Calculated properties

At the DFT-HSE06 level, a (100)-oriented surface of TaW2Mo8 intermetallic (space group C2/m) (slab thickness = 11.2 Å) shows a density of electronic states g(E) within roughly 0.2 eV on either side of the Fermi level of 0.518 states/eV per atom.

According to GAM, ZrPtZnIn intermetallic (space group F-43m) has a density of electronic states g(E) within roughly 0.2 eV on either side of the Fermi level of 0.417 states/eV per atom and a Fermi-surface average of vF of 5.383 10⁵ m/s.

At the DFT-r2SCAN level, a (101)-oriented surface of Nb3Pd2 intermetallic (space group I4/mmm) (slab thickness = 8.3 Å) shows a density of electronic states g(E) within roughly 0.2 eV on either side of the Fermi level of 0.983 states/eV per atom.

According to PBEsol+U, the (10-11) surface of Eu (space group P63/mmc) (11.6 Å film) has a density of electronic states g(E) within roughly 0.2 eV on either side of the Fermi level of 1.490 states/eV per atom, a spin polarisation of the electronic states near the Fermi level of 25.37 % and a highest spin moment of any atom of 6.892 μ_B.

According to HLE17, the (11-20) surface of Ba2PtAl2 (space group R-3m) (8.6 Å film) has a density of electronic states g(E) within roughly 0.2 eV on either side of the Fermi level of 0.900 states/eV per atom.

At the DFT-PBEsol level, a (110) film of Pd8ZnIn2 (about 12 Å thick (on the ordered crystal's own axes)) shows a density of electronic states g(E) within roughly 0.2 eV on either side of the Fermi level of 0.459 states/eV per atom.

At the r2SCAN+D3(BJ)-ATM level, a (110)-oriented surface of MgSc3Ru2 intermetallic (space group P4/mmm) (slab thickness = 6.8 Å) shows a density of electronic states g(E) within roughly 0.2 eV on either side of the Fermi level of 0.913 states/eV per atom.

At the DFT-HSE06 level, a (110)-oriented surface of titanium aluminum oxide Ti3AlO (space group Cmcm) (slab thickness = 8.7 Å) shows a density of electronic states g(E) within roughly 0.2 eV on either side of the Fermi level of 0.568 states/eV per atom.

At the DFT-r2SCAN level, a (110)-oriented surface of Ti2MnIn intermetallic (space group P4/mmm) (slab thickness = 6.4 Å) shows a density of electronic states g(E) within roughly 0.2 eV on either side of the Fermi level of 0.657 states/eV per atom.

At the DFT-PBEsol level, a (010)-oriented surface of TiTa2Mo intermetallic (space group Immm) (slab thickness = 9.2 Å) shows a density of electronic states g(E) within roughly 0.2 eV on either side of the Fermi level of 1.113 states/eV per atom.

According to DFT (LDA), Fe2Ir intermetallic (space group C2/m) has a density of electronic states g(E) within roughly 0.2 eV on either side of the Fermi level of 1.135 states/eV per atom, a spin polarisation of the electronic states near the Fermi level of -5.84 % and a highest spin moment of any atom of 2.517 μ_B.

At the HISS level, a (010) film of AlCu (about 8 Å thick (on the ordered crystal's own axes), with Sn for the outermost Al) shows a density of electronic states g(E) within roughly 0.2 eV on either side of the Fermi level of 0.187 states/eV per atom.